Simulation summary

We ran DFT-r2SCAN on a neutral Al vacancy defect (next to 8 Cu) in trigonal RuNiCu₈Al₂ intermetallic (P3m1) (36 atoms/cell) and found that its density of states N(E) averaged over approximately E_F ± 0.4 eV is 0.539 states/eV per atom.